* molybdenum (space group Im-3m), (100) cleavage with Cu replacing Mo atoms at the fracture plane, 2.52 Cu atoms/nm² (1 per 4 primitive surface cells), charge-neutral supercell, cleaved between atomic layers 1.58 Å apart, Cu on the relaxed cleavage surface: r²SCAN (remark: r2SCAN probably overstates the clean faces' magnetism) Bader charge on Cu -0.39 e, shortest copper-molybdenum distance 2.617 Å, vertical position of Cu with respect to the outermost host atom (positive outward) -0.01 Å